Simulation summary

r2SCAN + harmonic transition-state theory run on excess nitrogen atom in a-WSi2, average over simulation cells, without tunneling correction (remark: not checked against measurements; for H in metallic glasses such barriers are mostly above the measured ones; a learned potential made the glass; may be off by several orders of magnitude) finished: log₁₀ D (D in m²/s) at 25 °C = -44.1, log₁₀ D (D in m²/s) at 100 °C = -36.6, log₁₀ D (D in m²/s) at 400 °C = -23.3
HSE run on 2H-WS2 (space group No. 194), Bi-on-W substitution (Bi_W), atoms exchanged with reservoirs of the pure elements (remark: not converged with the cell's size; a lower state may be missing; a hybrid suits this metal reservoir poorly; not checked against measurements) finished: formation energy ΔE_f with the Fermi level at the center of the bandgap = 6.25 eV, favored charge state for the Fermi level at the gap center = -1 e, defect formation energy at the valence band maximum (q = -1) = 7.05 eV
r2SCAN+rVV10 run on unsupported 6-cation-layer (010) slab cleaved from ferroelectric o-Hf0.5Zr0.5O2 (Pca21), spontaneous polarization along c, Hf/Zr/Hf/Zr plane sequence, top and bottom surfaces each with 1 HCl added per 27 Å² (remark: not checked against measurements) finished: average Bader charge on the cations of cation plane 1, counting inwards from the surface (mean of the two sides) = 2.62 e, average Bader charge on the cations of cation plane 2, counting inwards from the surface (mean of the two sides) = 2.67 e, average Bader charge on the cations of cation plane 3, counting inwards from the surface (mean of the two sides) = 2.67 e
B2GP-PLYP-D3(BJ)//ωB97X-D3(BJ) run on gas-phase ion-pair formation e⁻ + SnMe2I → SnMeI⁺ + CH3⁻ + e⁻ (remark: not checked against measurements) finished: thermodynamic energy threshold E_thr at 0 K = 9.57 eV
PBEsol on rescaled r2SCAN geometries run on AlNi (space group No. 221), Br interstitial (Br_i), P_HBr = P_H2 = 1 bar, solid solution only, compounds not considered (remark: not checked against measurements; the small cell strains the interstitial, raising its energy) finished: common logarithm of the equilibrium Br-to-host atom ratio in solid solution at 100 °C = -106.7, common logarithm of the equilibrium Br-to-host atom ratio in solid solution at 400 °C = -61.2, common logarithm of the equilibrium Br-to-host atom ratio in solid solution at 800 °C = -40.1
RPBE on r2SCAN geometries run on Hf (space group No. 194), Cu_i migration (remark: not checked against measurements; a lower path may be missing) finished: transition-state solution energy of Cu, highest saddle, vs. elemental bulk Cu = 2.62 eV
r²SCAN run on InGaZnO4 (amorphous, quench rate = 270 K/ps), O atom (bonded to 2 In and 2 Zn; 3.94 Å from the defect) at interstitial H (charge +1; as a hydroxyl; nearest metals Zn at 2.3 Å, In at 2.6 Å, Ga at 2.6 Å, Zn at 2.7 Å and In at 3.0 Å) (remark: such values missed their lab check; a learned potential made the glass) finished: ¹⁷O C_Q = -1.58 MHz, asymmetry parameter of the nuclear quadrupole interaction = 0.74
PBEsol ΔSCF on r2SCAN+rVV10 geometries run on amorphous Si3N4 with 4.3 NH2 and 4.3 NH per nm², C atom (bonded to H, O and 2 C) of intact adsorbed AlMe2(OiPr), coverage 0.86 per nm² (remark: its lab check passed, but had no case like this; one small patch, and a learned potential made the glass; the surface is metastable, as it has a lower form) finished: C 1s binding energy (referenced to the vacuum level of the adsorbate-free surface, calibrated to one measured line) = 290.20 eV
HSE06 on r2SCAN+rVV10 geometries run on tetragonal (P42/nmc) ZrO2 with Ge on 3.12% of the cation sites, stress-free, one quasi-random Zr31GeO64 cell (remark: the same calculation in r2SCAN+rVV10 missed its lab check) finished: energy difference from the polar Pca2_1 phase, E − E(Pca2_1) = 3.6 meV per formula unit
r2SCAN+rVV10 run on amorphous porous organosilicate (SiCOH) with a 2:3 molar ratio of methyl groups to silicon (Si27C18O45H54 structural model), reaction Si-O + HF → Si-F + H-O of one molecule with one Si-O bond, product state for one representative 1.62 Å bond, attacked Si coordinated to 3 O and 1 C, leaving O coordinated to 2 Si at 139° to that bond (remark: the glass is a bond-switching model) finished: QTAIM charge of the attacked Si center = 3.15 e, atoms-in-molecules (AIM) net charge of the leaving oxygen = -1.46 e, Bader charge of the fluorine from the molecule = -0.86 e, q_Bader(transferred H) = 0.64 e
harmonic transition-state theory on optB88-vdW//rev-vdW-DF2 run on Mo(NH2)(CO)* → Mo(NH2)* + CO* on the Mo/N-terminated β-Mo2N(001) surface (remark: the same calculation in rev-vdW-DF2 missed its lab check on barriers; a lower minimum than the products' lies just after the saddle) finished: log10 k_b (s⁻¹ per site, unit coverages) at 300 °C = 11.5
HSE06 on r2SCAN geometries run on non-crystalline Ga-Zn oxide of metal composition Ga:Zn = 1:2, Ga atom (bonded to 4 O; 3.53 Å from the defect) at an O vacancy holding one H (charge +1; as H on metal; the missing O was bonded to 2 Ga and 1 Zn; nearest metals Ga at 1.7 Å, Zn at 2.9 Å, Ga at 3.0 Å, Zn at 3.4 Å and Zn at 3.4 Å) (remark: such values missed their lab check; a learned potential made the glass) finished: C_Q (e²qQ/h) of ⁷¹Ga = 28.4 MHz
r²SCAN run on amorphous indium gallium zinc oxide with an atomic ratio of In:Ga:Zn = 1:1:2, Zn atom (with a share of the trapped electrons; neighbours O at 2.01, 2.15 and 2.22 Å; nearest metal Ga at 2.45 Å; 1.81 Å from the defect) at an O vacancy (charge 0; the missing O was bonded to 1 In, 1 Ga and 2 Zn; nearest metals Zn at 1.8 Å, Ga at 2.1 Å, In at 2.5 Å, Zn at 2.6 Å and Zn at 2.9 Å) (remark: such values missed their lab check; a learned potential made the glass) finished: zinc-67 quadrupolar coupling C_Q = 39.1 MHz, asymmetry parameter of the nuclear quadrupole interaction = 0.29
r2SCAN+rVV10 run on Pt(MeCp)Me3 adsorbed on bare Ru(0001), intact molecule, surface coverage 0.99 nm^-2 (remark: partly dissociated, with a bond stretched by over 18%; at best metastable, as a reacted form is lower in r2SCAN+rVV10) finished: Bader net charge on the adsorbed molecule or its fragments = -0.72 e, ΔWF on adsorption = -1.47 eV
r2SCAN+rVV10 run on Al-doped, O-deficient Pca2_1 HfO2 with Al on 6.25% of cation sites and O vacancies on 1.56% (charge-compensating) plus 1.56% (uncompensated) of the O sites, zero external stress, random alloy modelled by one Hf30Al2O62 SQS finished: density = 10.171 g cm⁻³, effective frequency of the polar phonons = 298 cm^-1
r2SCAN with HSE06 band edges run on zinc blende AlAs, Er-on-Al substitution (Er_Al), dopant-favourable growth limit, (Δμ_Er, Δμ_Al) = (-3.52, -1.25) eV with respect to the elements (remark: the guest's 4f shell is frozen; not checked against measurements) finished: defect formation energy at the valence band maximum (q = 0) = 2.05 eV, formation energy ΔE_f with the Fermi level at the center of the bandgap = 2.05 eV
LAK on r2SCAN geometries run on amorphous indium gallium zinc oxide with an atomic ratio of In:Ga:Zn = 2:1:2, Zn atom (bonded to 3 O; to 4 O without the defect; 1.71 Å from the defect) at an O vacancy (charge 0; the missing O was bonded to 2 In and 2 Zn; nearest metals Zn at 1.6 Å, Zn at 1.7 Å, In at 1.9 Å, In at 2.6 Å and Ga at 3.4 Å) (remark: such values missed their lab check; a learned potential made the glass) finished: zinc-67 quadrupolar coupling C_Q = 19.2 MHz
HSE run on wurtzite Al0.75Sc0.25N with Be on 8.33% of the cation sites and O on 8.33% of the anion sites, stress-free, one quasi-random Al32Sc12Be4N44O4 cell (remark: the same calculation in r2SCAN+rVV10 missed its lab check) finished: high-frequency dielectric constant perpendicular to the c axis = 4.45, ε_∞,∥ = 4.67
HSE06-D3(BJ)//r2SCAN+rVV10 run on amorphous SiO2 with 4.1 OH per nm², reaction O-H* + Ru(PhEt)(Et-chd) → O-Ru(PhEt)(Et-chd·H)* (Ru(PhEt)(Et-chd) = (1-ethyl-1,4-cyclohexadiene)(ethylbenzene)ruthenium) at a full inhibitor layer of trimethoxy(propyl)silane (bound by Si(nPr)(OMe)3 + H* → SiC5H13O2* + CH4O; 2.8 per nm²), less one molecule per cell,, 1.45 nm² cell (remark: not checked against measurements; from a constrained structure, not a true saddle; one patch of a glass that a learned potential made; the slab has a lower form) finished: energy of the transition state with respect to the separated reactants = 1.43 eV, reaction barrier from the adsorbed state = 2.45 eV, E_TS(inhibited) − E_TS(uninhibited), each at its best site = 2.23 eV
RPBE run on interstitial C at the coincidence interface of tetragonal MoSi2(110) with TiN(001), A = 1.06 nm² per solute, coincidence lattice of 6:12 surface meshes, azimuthal rotation 1.7°, TiN strained by 2.7% and -3.8% (remark: not checked against measurements; an idealized interface, with no sites tried inside the TiN) finished: ΔE_seg for the preferred segregation site, vs an interstitial site in bulk MoSi2 (<0 = bound) = -3.20 eV
optB88-vdW//rev-vdW-DF2 run on cleavage of cyclo[CH(SiI3)CHCHCHCH]* into C5H5* and SiI3* on the Si-terminated (021) facet of C49-phase TiSi2 (cell edges a < c < b) (remark: not checked against measurements; the surface itself rearranges; an adsorbate has partly split) finished: surface reaction energy ΔE, each adsorbate in its own cell = -0.50 eV
scalar-relativistic ωB97M-V run on isolated neutral Se–Rb atom pair, lowest-energy state found, with respect to the isolated atoms (remark: not checked against measurements) finished: interaction energy ΔE_int at 0.3 Å = 8080.7 eV, interaction energy ΔE_int at 0.35 Å = 5460.1 eV, interaction energy ΔE_int at 0.4 Å = 3797.7 eV, interaction energy ΔE_int at 0.45 Å = 2712.0 eV, interaction energy ΔE_int at 0.5 Å = 2006.8 eV, interaction energy ΔE_int at 0.6 Å = 1116.4 eV
PBE0-D3(BJ) run on gaseous MgClBr finished: Mg-Cl bond distance, center to ligand = 2.169 angstrom, Mg-Br bond distance, center to ligand = 2.312 angstrom, q(Mg) of the central atom, IAO = 1.57 e, QTAIM atomic charge q(Mg) at the central atom = 1.68 e
RPBE//rev-vdW-DF2 run on CHCCH adsorbed on the Rh(111) surface (remark: the same calculation in rev-vdW-DF2 missed its lab check) finished: ΔE_form (ref. CH4(g) and H2(g)) = 4.18 eV
r²SCAN run on interstitial Cl in amorphous In-Zn oxide (In:Zn = 1:3), charge -1, as a chloride ion, with Cl bonded to Zn at 2.37 Å, Zn at 2.56 Å, Zn at 2.73 Å, Zn at 2.74 Å, Zn at 2.79 Å, Zn at 2.84 Å (remark: a learned potential made the glass) finished: highest harmonic vibrational frequency of the defect atoms (host fixed) = 253 cm^-1, Bader partial charge on that chlorine = -0.69 e
ωB97M-V//ωB97X-D3(BJ) run on unimolecular gas-phase decomposition of HfCl3(O2CH) to HfCl3 + O2CH (remark: not checked against measurements) finished: dissociation energy at 0 K = 5.68 eV
ωB97X-D3(BJ) run on the gas-phase silylation Ga(CH3)3 + SiH4 → Ga(SiH3)(CH3)2 + CH4 finished: Ga-Si bond length in the first product (bond formed by the reaction) = 2.40 angstrom, first-product Mayer bond order for the newly created Ga–Si bond = 0.92, Hirshfeld stockholder charge on the first product's gallium atom = 0.43 e, distance between the newly bonded H and C atoms in the second product = 1.10 angstrom, Mayer bond order of the second product's new hydrogen–carbon bond = 1.00
RPBE//rev-vdW-DF2 run on the reaction HCOOH* → HCOO* + H* on Mo(110) precovered with 5.3 Cl per nm², 1.12 nm² cell (remark: not checked against measurements; the layer rearranges into a higher form than its reference, and a lower one may exist) finished: surface reaction energy ΔE, each adsorbate in its own cell = -1.32 eV
r²SCAN run on regular Si-Si bond with added H near the interface of Si4O5N2 on Si(001), depth in Si = 1.0 Å, relative to interface 1 (remark: one site in one model; the passivant doesn't stay bonded at the defect; not checked against measurements) finished: H binding energy for a Fermi level at the top of the Si valence band, measured from interstitial H lying 5.5 Å into the Si (positive means bound) = 0.84 eV, binding energy relative to interstitial H at a depth of 5.5 Å in the Si (positive if bound) with the Fermi level at Si midgap = 0.84 eV
B2GP-PLYP-D3(BJ)//ωB97X-D3(BJ) run on F⁻ formation from gaseous PbOF by electron-induced ion-pair dissociation, leaving PbO⁺ (remark: not checked against measurements) finished: thermodynamic energy threshold E_thr at 0 K = 8.54 eV
r²SCAN run on Ag (space group Fm-3m), In-Pd pair (In on Ag's site and Pd on Ag's site), 108-site supercell (remark: this method missed its lab check on indium's pairs in Cu and Ag) finished: binding energy of the lowest-energy configuration found (positive = attractive) = 0.110 eV
r2SCAN+rVV10//rev-vdW-DF2 run on SiHI3_ads → SiHI2_ads + I_ads on silicon-terminated TaSi2(10-12) (remark: not checked against measurements; the surface itself rearranges) finished: surface reaction energy ΔE, each adsorbate in its own cell = -1.58 eV